{"compound": "Pb/6H-SiC(0001) stack", "method": "DFT-r2SCAN", "interface energy per unit area [J/m2]": 1.95}
{"compound": "amorphous Sc0.8La0.2O1.09N0.27 on GaN", "method": "r2SCAN with hybrid band edges", "remark": "a learned potential made the glass", "valence-band edge of the semiconductor above that of the insulator [eV]": -0.238}